Within r²SCAN ΔSCF on HSE06 geometries, a Ge atom (bonded to 1 Si at 2.40 Å and 2 Ge at 2.52 to 2.54 Å; 0.0 Å from the defect's centre; 0.3 Å into the Si0.25Ge0.75 from the interface) at a Ge dangling bond (backed by two Ge and one Si) (charge -1; 0.3 Å into the Si0.25Ge0.75 from the interface) in a stack of SiO2/Si0.25Ge0.75(001) stack (unstrained substrate) (remark: atoms' shifts narrowly missed their lab check; one small model of the interface; the alloy is an ordered stand-in) is found to have a ΔEB(Ge 2p) relative to the same atom in the defect-free system of -1.39 eV.

Within HSE06 ΔSCF, a Ge atom (bonded to 3 Ge at 2.53 to 2.64 Å; 0.0 Å from the defect's centre; 0.5 Å into the Ge from the interface) at a Ge dangling bond (backed by three Ge) (charge -1; 0.5 Å into the Ge from the interface) in a stack of nitrided GeO2 on (001) germanium (remark: atoms' shifts narrowly missed their lab check; one small model of the interface) is found to have a ΔEB(Ge 2p) relative to the same atom in the defect-free system of -0.98 eV.